Simulation summary

According to transition-state theory on rev-vdW-DF2//r2SCAN+rVV10, the reaction N-H* + Hf(NMe2)4 → N-Hf(NMe2)3* + HNMe2 (Hf(NMe2)4 = tetrakis(dimethylamido)hafnium) on TiN(111) capped with a complete NH layer in place of the next N layer (lateral cell area 0.93 nm², under 10 Pa of gas) (remark: this method missed its lab check on sticking probabilities; crowded by its periodic images) has an activation energy of the reaction from the adsorbed state, from the local Arrhenius slope at 250 °C of 0.72 eV, a log10 k_fwd (k_fwd in s⁻¹, adsorbed reactant) at 250 °C of 3.8 and a log10 of the reactive sticking probability at 250 °C of -10.1.
At the transition-state theory on HSE06-D3(BJ)//r2SCAN+rVV10 level, the reaction [C4H9O3P]H* + Hf(MeCp)2Me(OMe) → [C4H9O3P]Hf(MeCp)2(OMe)* + CH4 (Hf(MeCp)2Me(OMe) = methoxo(methyl)bis(methylcyclopentadienyl)hafnium) at a full inhibitor layer of butylphosphonic acid (bound by BuPO3H2 + OH* → PC4H10O3* + H2O; 3.3 per nm²), less one molecule per cell, on amorphous HfO2 with 6.7 OH per nm² (1.19 nm² cell, gas at 10 Pa) (remark: not checked against measurements; an unconfirmed saddle; one patch of a glass that a learned potential made; with estimated vibrations) shows an activation energy of the reaction from the adsorbed state, from the local Arrhenius slope at 250 °C of 1.27 eV, a log10 k_fwd (k_fwd in s⁻¹, adsorbed reactant) at 250 °C of 1.2, a log10 of the backward rate constant (s⁻¹) at 250 °C of -5.8 and a log10 of the reactive sticking probability at 250 °C of -5.2.
At the transition-state theory on optB88-vdW//r2SCAN+rVV10 level, the reaction [C4H10O3P]H* + HfCl4 → [C4H10O3P]HfCl3* + HCl at a full inhibitor layer of butylphosphonic acid (bound by BuPO3H2 → PC4H10O3* + ½ H2; 5.7 per nm²) on clean Ru(0001) (lateral cell area 1.57 nm², under 10 Pa of gas) (remark: not checked against measurements; a higher saddle may lie on the way; an unconfirmed saddle; the reference layer relaxed to a lower form; with estimated vibrations) shows an activation energy of the reaction from the adsorbed state, from the local Arrhenius slope at 250 °C of 1.36 eV, a log10 k_fwd (k_fwd in s⁻¹, adsorbed reactant) at 250 °C of -1.1 and a log10 of the reactive sticking probability at 250 °C of -15.7.
At the transition-state theory on optB88-vdW//r2SCAN+rVV10 level, the reaction HfCl4 → HfCl3* + Cl* at a full inhibitor layer of 2,2,6,6-tetramethyl-3,5-heptanedione (enol) (bound by Hthd → C11H19O2* + ½ H2; 1.3 per nm²), less one molecule per cell, on clean Cu(111) (lateral cell area 1.48 nm², under 10 Pa of gas) (remark: not checked against measurements; with estimated vibrations) shows an activation energy of the reaction from the adsorbed state, from the local Arrhenius slope at 250 °C of 0.20 eV, a log10 k_fwd (k_fwd in s⁻¹, adsorbed reactant) at 250 °C of 11.2, a log10 of the backward rate constant (s⁻¹) at 250 °C of 11.4 and a log10 of the forward turnover frequency in s⁻¹ at 250 °C, neglecting the reverse reaction of 4.1.